{"compound": "interstitial H near the a-SiO₂/a-InGaZnO₄ interface (model 2)", "system": "d = 3.5 Å from interface 2 into a-InGaZnO₄, bonding: 1 O (q = +1), 1 Ga + 1 In (q = -1)", "method": "TASK", "remark": "one site in one model; one charge is only metastable; the glass itself may hold the carrier; not converged with the cell's size; a charge may be bound only by the small cell; the same calculation in HSE06 missed its lab check", "0/-1 trap level above the valence band edge of amorphous InGaZnO₄ [eV]": -0.11}
{"compound": "O vacancy with added N near the amorphous Al₂O₃/amorphous InGaZnO₄ interface", "system": "2.4 Å deep in a-InGaZnO₄, measured from interface 1", "method": "HISS", "remark": "one site in one model; includes a wider rearrangement of the stack; the same calculation in HSE06 missed its lab check", "+1/-1 trap level above the valence band edge of amorphous InGaZnO₄ [eV]": 2.45}